Calculated properties

At the r2SCAN level, orthorhombic ordered Ga<sub>0.5</sub>Al<sub>0.5</sub>Sb<sub>0.25</sub>P<sub>0.25</sub>As<sub>0.5</sub> in Aem2 (-4.5% biaxial strain in the (010) plane, other dimensions held) shows a conduction-band effective mass of 0.23 m_e.